{"formula": "Ba₂MgS₂Br₂", "sg": "I4/mmm, tetragonal", "case": "+2% biaxial strain parallel to (100)", "xc": "r2SCAN meta-GGA", "unit cell dimension c [angstrom]": 17.04, "theoretical density [g/cm³]": 4.097, "mean NN distance [angstrom]": 2.845, "shortest center-to-vertex distance in the Mg coordination polyhedron [angstrom]": 2.455, "largest Mg–ligand distance in the first coordination shell [angstrom]": 2.533, "relative change in the (100) interplanar spacing [%]": -1.155}